At the DFT (PBEsol) level, Br2ClCs2I3Pb2 in Fmmm (remark: doubtful: the cell and its end members may not have kept one structure) shows an alloy formation enthalpy from the P4/mmm parent compounds CsPbCl2Br and CsPbI2Br of 5.782 meV/atom.